At the DFT-PBEsol level, NbTa₂SiC₄ [P3m1] shows a softest optical mode frequency at q = 0 (negative if unstable) of 66.54 cm⁻¹.
According to DFT-r2SCAN, fergusonite YNbO4 [C2/c] (+3.38% shear strain between [100] and [010]) has a harmonic average of the effective mass of holes over crystal directions of 1.843 mₑ, an E_strain of 2.502 meV per atom and a shear component of the stress tensor of 1.888 GPa.
At the HISS level, rubidium lead trichloride [I4/mcm] shows a theoretical lowest direct bandgap of 3.457 eV.
According to rev-vdW-DF2, TaTiVB₃ [Imm2] has a V/N of 11.1 A^3/atom.